[hybrid DFT (HSE06)] an N vacancy with added 2 H near the interface of Al2O3 on Al0.25Ga0.75N(0001), 1.5 Å into the Al0.25Ga0.75N from interface 1, the Ga face, (0001), of Al0.25Ga0.75N against Al2O3 (remark: one site in one model; the passivant doesn't stay bonded at the defect; the defect moves or rebonds away from this site; its depth differs with its charge; this method missed its lab check): isotropic Ga-69 hyperfine coupling of the atom with the most spin (charge state +4) = 2767.2 MHz